## clean Co(0001) surface, surface Co atom (bonded to 2 H and 9 Co; 0.1 Å above the adsorbate-free surface's top heavy atom) beside the adsorbed product of the step H2 → H* + H* (H2 dissociates at a bond to H), surface coverage 1.19 nm⁻²
r2SCAN ΔSCF on r2SCAN+rVV10 geometries results
remark: the product may have lower forms; about the mean of a spin-split line
cobalt 2p3/2 core-electron binding energy shift (ΔCEBE) from the same level in the substrate: -0.04 eV
initial-state part of BE(Co 2p3/2) − BE(substrate Co 2p3/2): -0.07 eV
core-hole screening contribution to the Co 2p3/2 BE shift relative to the substrate signal: 0.03 eV